First-principles data

r2SCAN+rVV10 run on Ge(100)-(2×1), with one H on each dimer atom, etch step (*Ge)2(*GeH)GeH + F2(g) → (*Ge)(*GeH)GeHF + *GeF (F2 breaking the Ge-Ge back bond), 1.28 nm² cell finished: Ge-F bond length of the shorter new bond in the product structure = 1.76 Å, newly formed Ge-F bond distance in the relaxed product, longer of two = 1.80 Å